wurtz-stannite AgCd₂GaSe₄
functional: r2SCAN+rVV10 and r2SCAN
frequency of the most intense Raman mode: 152 cm-1
area percentage of the strongest Raman peak: 43
Raman efficiency of the strongest peak: 1600 ×10⁻⁹ per cm per sr
total Raman scattering efficiency: 3700 ×10⁻⁹ per cm per sr
average high-frequency dielectric constant ε_∞: 6.86